First-principles data

beta-SeO2 | r2SCAN+D3(BJ) | ΔHf -0.7 eV atom⁻¹ [experiment: SeO2 (P42/mbc): formation enthalpy -56.4 kcal/mol, or -0.815 eV/atom (298 K)]
CrNb2Ti (space group No. 123) | DFT-PBEsol | ΔHf 0.1 eV atom⁻¹
Ga2Al2Sb3As (space group Pmm2) | DFT-PBEsol | ΔHf -0.2 eV atom⁻¹
CdLiRbS2 (space group No. 119) | DFT-PBEsol | ΔHf -1.1 eV atom⁻¹